First-principles data

With BLYP, we obtain for the (110) surface plane of cubic YbPdBi (F-43m) (9.4 Å film) (remark: doubtful: it includes the strain energy of another functional's geometry) a surface energy γ of 0.44 J/m2. With PET-OMAD-S (machine-learned potential), we obtain for the (100) surface plane of tetragonal ZrCuSi2 (P4/nmm) (5.5 Å film) a surface energy γ of 2.04 J/m2. Calculations on the (100) surface plane of tetragonal Pt4Zn3Ga (I4/mmm) (10.0 Å film) with HISS (remark: doubtful: it includes the strain energy of another functional's geometry) yield a surface energy γ of 1.78 J/m2. With LDA, we obtain for the (100) surface of UNi2P2 (I4/mmm) (5.6 Å film) (remark: doubtful) a surface energy γ of 2.26 J/m2. Calculations on the (100) surface of YCuBi2 (P4/nmm) (9.0 Å film) with LDA (remark: doubtful: it includes the strain energy of another functional's geometry) yield a surface energy γ of 0.85 J/m2. With HISS, we obtain for the (010) surface plane of arsenopyrite-type FeAsSe (14.5 Å film) (remark: doubtful: it includes the strain energy of another functional's geometry) a surface energy γ of 1.11 J/m2. Calculations on the (101) surface of ThCr2Si2-type LaCo2P2 (I4/mmm) (7.1 Å film) with LDA (remark: doubtful: it includes the strain energy of another functional's geometry) yield a surface energy γ of 1.59 J/m2. With r²SCAN+rVV10, we obtain for the (11-20) surface of Rh3Sn4 (R-3m) (10.2 Å film) a surface energy γ of 1.43 J/m2. With HSE06, we obtain for the (110) surface plane of orthorhombic AcBr2I (Cmcm) (8.9 Å film) a surface energy γ of 0.30 J/m2. With vdW-DF3-opt2, we obtain for the (010) surface of Sc2Ni2Si (C2/c) (7.5 Å film) (remark: doubtful: it includes the strain energy of another functional's geometry) a surface energy γ of 1.91 J/m2. With PET-MAD-S 1.6 (machine-learned potential), we obtain for the (11-20) surface of BaMgAuAg (R3m) (4.7 Å film) a surface energy γ of 0.67 J/m2. Calculations on the (010) surface plane of orthorhombic YWN3 (Pmc2_1) (11.8 Å film) with PBEsol yield a surface energy γ of 1.05 J/m2. With HSE06, we obtain for the (110) surface plane of tetragonal Pt3CuAl2 (P4/mmm) (6.0 Å film) (remark: doubtful: it includes the strain energy of another functional's geometry) a surface energy γ of 1.67 J/m2. Calculations on the (010) surface plane of orthorhombic Ta2WMo2 (Fmm2) (9.1 Å film) with HSE06 (remark: doubtful: it includes the strain energy of another functional's geometry) yield a surface energy γ of 2.99 J/m2. With MS-B86bl, we obtain for the (11-20) surface plane of trigonal BaCu2Se2 (P-3m1) (4.2 Å film) (remark: doubtful: it includes the strain energy of another functional's geometry) a surface energy γ of 0.10 J/m2. With r²SCAN, we obtain for the (11-20) surface plane of rhombohedral SrPdF6 (R-3m) (10.9 Å film) a surface energy γ of 0.26 J/m2. With EAM (force field), we obtain for the (100) surface plane of orthorhombic Co2Pd2Ni3 (Imm2) (3.9 Å film) a surface energy γ of 1.99 J/m2. With HISS, we obtain for the (110) surface plane of monoclinic Au8Ga2Sb (C2/m) (11.2 Å film) (remark: doubtful: it includes the strain energy of another functional's geometry) a surface energy γ of 0.57 J/m2. With LDA, we obtain for the (100) surface plane of tetragonal AgIn5Sb (I4mm) (6.6 Å film) (remark: doubtful: it includes the strain energy of another functional's geometry) a surface energy γ of 0.52 J/m2. With r²SCAN, we obtain for the (110) surface of TiMnRuAl (F-43m) (6.3 Å film) (remark: doubtful: it includes the strain energy of another functional's geometry) a surface energy γ of 2.05 J/m2. With LDA, we obtain for the (11-20) surface plane of trigonal GePbC (P-3m1) (7.7 Å film) (remark: doubtful: it includes the strain energy of another functional's geometry) a surface energy γ of 1.02 J/m2. With PBEsol, we obtain for the (10-11) surface of Au2AgZn4 (R-3m) (11.1 Å film) a surface energy γ of 1.15 J/m2. Calculations on the (100) surface plane of tetragonal BaAu2GaAl (P4/nmm) (6.9 Å film) with HISS (remark: doubtful: it includes the strain energy of another functional's geometry) yield a surface energy γ of 0.75 J/m2. With r²SCAN, we obtain for the (001) surface of Nb3Ga2C (P4132) (5.3 Å film) a surface energy γ of 2.50 J/m2.